r2SCAN predicts that PtRh₃Sr₂Sb₄ (space group P4̄m2, #115) has a Pt-site V_zz of 5.43 ×10²¹ V/m² and an electric field gradient asymmetry η at the platinum nucleus of 0.00.
r2SCAN gives Mg5PtZn4 (space group P4/mmm) a Pt-site V_zz of -1.90 ×10²¹ V/m² and an electric field gradient asymmetry η at the platinum nucleus of 0.00.
r2SCAN predicts that PtIrRhFe (space group Pmmm, #47) has an Ir-site V_zz of -5.83 ×10²¹ V/m² and an electric field gradient asymmetry η at the iridium nucleus of 0.59.
r2SCAN predicts that Ag₃PtY₄ (space group Pmm2, #25) has a Pt-site V_zz of -20.3 ×10²¹ V/m² and an electric field gradient asymmetry η at the platinum nucleus of 0.07.
r2SCAN gives Ag4Au2Sn3 (space group C2/m) an Au-site V_zz of 12.7 ×10²¹ V/m², an electric field gradient asymmetry η at the gold nucleus of 0.05, a magnitude of the Au quadrupole coupling constant of 168 MHz and a highest Au NQR frequency of 83.8 MHz.
r2SCAN gives Rb3AuSn4 (space group Pmmn) an Au-site V_zz of -40.6 ×10²¹ V/m², an electric field gradient asymmetry η at the gold nucleus of 0.15, a magnitude of the Au quadrupole coupling constant of 537 MHz and a highest Au NQR frequency of 270 MHz.
r2SCAN gives Pt₂W (space group I4/mmm, #139) a W-site V_zz of 2.90 ×10²¹ V/m², a Pt-site V_zz of 2.64 ×10²¹ V/m² and an electric field gradient asymmetry η at the platinum nucleus of 0.00.
r²SCAN+rVV10 gives HgK₆Se₄ (space group P6₃mc, #186) a Hg-site V_zz of 2.35 ×10²¹ V/m², an electric field gradient asymmetry η at the mercury nucleus of 0.00, a magnitude of the Hg quadrupole coupling constant of 22.0 MHz and a highest Hg NQR frequency of 11.0 MHz.
r²SCAN+rVV10 predicts that AuRb₇O₂I₂ (space group Imm2, #44) has an Au-site V_zz of -1.60 ×10²¹ V/m², an electric field gradient asymmetry η at the gold nucleus of 0.88, a magnitude of the Au quadrupole coupling constant of 21.2 MHz and a highest Au NQR frequency of 11.9 MHz.
r2SCAN predicts that In₃PtIr₂Y₃ (space group P6̄2m, #189) has a Pt-site V_zz of 10.4 ×10²¹ V/m² and an electric field gradient asymmetry η at the platinum nucleus of 0.00.
r2SCAN predicts that ThHg3 (space group P63/mmc) has a Hg-site V_zz of 17.5 ×10²¹ V/m² and an electric field gradient asymmetry η at the mercury nucleus of 0.91.
r2SCAN predicts that GaPtScY (space group Amm2, #38) has a Pt-site V_zz of 29.3 ×10²¹ V/m² and an electric field gradient asymmetry η at the platinum nucleus of 0.37.
r2SCAN gives Ag₂PtY (space group I4/mmm, #139) a Pt-site V_zz of -30.8 ×10²¹ V/m² and an electric field gradient asymmetry η at the platinum nucleus of 0.00.
r²SCAN+rVV10 predicts that Bi₆AuRh (space group C2/m, #12) has an Au-site V_zz of 3.27 ×10²¹ V/m², an electric field gradient asymmetry η at the gold nucleus of 0.23, a magnitude of the Au quadrupole coupling constant of 43.2 MHz and a highest Au NQR frequency of 21.8 MHz.
r2SCAN predicts that AuAgK₂H₆ (space group I4/mmm, #139) has an Au-site V_zz of 73.6 ×10²¹ V/m², an electric field gradient asymmetry η at the gold nucleus of 0.00, a magnitude of the Au quadrupole coupling constant of 974 MHz and a highest Au NQR frequency of 487 MHz.
r2SCAN predicts that Zn₇Au₂Cu₂ (space group C2/m, #12) has an Au-site V_zz of 12.8 ×10²¹ V/m² and an electric field gradient asymmetry η at the gold nucleus of 0.12.